First-principles data

formula	case	method	remark	ionization energy [eV]
GeSb<sub>2</sub>Te<sub>4</sub>	free-standing 2D crystal	DFT (PBE)	-	4.94
HfSSe	free-standing 2D crystal	DFT (PBE)	-	5.82
Sn<sub>3</sub>S<sub>4</sub>Se<sub>2</sub>	free-standing 2D crystal	DFT (PBEsol)	doubtful	6.12
ordered GaTe0.25Se0.25S0.5	2D sheet, +1% biaxial strain in its plane	DFT-LDA	doubtful	5.69
GeSb<sub>2</sub>Se<sub>2</sub>Te<sub>2</sub>	free-standing 2D crystal, isotropic in-plane strain of +1.2%	DFT-LDA	doubtful	5.99
SnGeBi<sub>4</sub>Te<sub>8</sub>	free-standing 2D crystal	PBE+D3(BJ)	doubtful	5.18
ordered WS<sub>1.5</sub>Se<sub>0.5</sub>	free-standing 2D crystal, uniaxial Δa/a<sub>0</sub> = +1%, with a the shortest lattice vector	DFT (r2SCAN)	doubtful	5.55
HfPt<sub>2</sub>SSe<sub>5</sub>	free-standing 2D crystal	HSE06@PBE	doubtful	6.00
Hf<sub>2</sub>Zr<sub>2</sub>Se<sub>3</sub>S<sub>5</sub>	free-standing 2D crystal, isotropic in-plane strain of -1.5%	DFT (PBE)	-	5.85
SnGeO2	sheet	DFT-LDA	-	5.78
Ge4SSeTe2	sheet, +1.6% biaxial strain in its plane	HSE06@PBE	-	4.79
GeSe	free-standing 2D crystal	DFT (PBEsol)	-	4.28
ZnCl2	sheet, +1% biaxial strain in its plane	HSE06@PBE	-	8.99
Bi<sub>2</sub>ScSbSe<sub>2</sub>Te<sub>4</sub>	free-standing 2D crystal, isotropic in-plane strain of +3%	hybrid DFT (HSE06)	doubtful	5.98
ordered GaSe<sub>0.5</sub>S<sub>0.5</sub>	free-standing 2D crystal	DFT (r2SCAN)	doubtful	6.37
In<sub>2</sub>S<sub>3</sub>	free-standing 2D crystal, constrained to the Sb<sub>2</sub>S<sub>3</sub> lattice	HSEsol	-	6.55
CaMg<sub>2</sub>Cl<sub>6</sub>	free-standing 2D crystal	PBEsol+D3	-	8.42
ordered W<sub>0.5</sub>Mo<sub>0.5</sub>Se<sub>2</sub>	free-standing 2D crystal, isotropic in-plane strain of +1.2%	DFT (PBE)	-	5.23
Sb2STe2	sheet, +0.75% biaxial strain in its plane	PBE+D3	doubtful	6.26
Pt3SeS5	sheet, +0.75% biaxial strain in its plane	DFT (PBEsol)	doubtful	6.33
AgBiCl<sub>4</sub>	free-standing 2D crystal	RPBE+D3	-	6.10
ordered W<sub>0.5</sub>Mo<sub>0.5</sub>S<sub>2</sub>	free-standing 2D crystal, ε = +1.5% along the shortest lattice translation, zero transverse strain	DFT (PBE)	-	5.78
ZrSeTe	free-standing 2D crystal	DFT (r2SCAN)	-	5.06
InSbTe3	sheet, -1% uniaxial strain along a shortest lattice vector	DFT (PBE)	doubtful: the cells may differ in a second way, such as a distortion that only some of them made, so their differences needn't come from the stated change	4.98
InTe	sheet	PW91	-	5.47
ordered Hg<sub>0.5</sub>Zn<sub>0.5</sub>Cl<sub>2</sub>	free-standing 2D crystal, +3% in-plane uniaxial strain perpendicular to the shortest lattice vector, other dimensions fixed	HSE06@PBE	-	8.55
SnSSe	sheet	DFT (PBEsol)	doubtful	5.57
WS<sub>2</sub>	free-standing 2D crystal	DFT (PBE)	-	5.72
PtZrS4	sheet, on the lattice of HfZrS4	DFT-LDA	-	6.47
Zn<sub>2</sub>PCl	free-standing 2D crystal	DFT (PBEsol)	doubtful	4.08
Zr<sub>3</sub>Se<sub>4</sub>S<sub>2</sub>	free-standing 2D crystal	DFT (PBE)	-	5.74
CuGaBr<sub>4</sub>	free-standing 2D crystal, isotropic in-plane strain of +1%	DFT (PBEsol)	-	5.11